First-principles data

## A15 Nb3Ga [Pm-3n], Zn substituting for Ga, 1 in 8
r²SCAN results
remark: doubtful: it includes the strain energy of another functional's geometry
substitution energy: 0.9 eV

## HfAl, (11-20) film, about 8 Å thick
PBEsol results
calculated energy band gap: 0.0 eV

## (100) InGa2PAs2 surface [#44], 6.1 Å film
r²SCAN results
electron affinity χ: 4.7 eV

## GeSi4 [#8], neutral Ge vacancy defect (site 1 of 2), 30-atom cell, Ge-rich
SevenNet-0 (machine-learned potential) results
formation energy: 2.3 eV

## rutile magnesium difluoride, substitutional O impurity at the F site, 1 in 16
PBEsol results
length of lattice vector a: 4.655 Å
lattice parameter c: 3.066 Å
mean dopant–neighbour distance over the 3 closest atoms: 2.037 Å
relative change in mean atomic volume: 0.818 %

## nickel monogermanide, film, in (001) orientation,, about 9 Å thick, with Si for the outermost Ge
PBE results
work function: 4.4 eV

## Nb2CN [#59], neutral C self-interstitial, 32-atom cell
PBEsol results
electronic density of states near the Fermi level (within about 0.4 eV): 0.388 states/eV per atom

## tetragonal BiOCl [P4/nmm], sheet, 2 layers
PBE+D4 results
energy of cleavage: 0.4 J/m²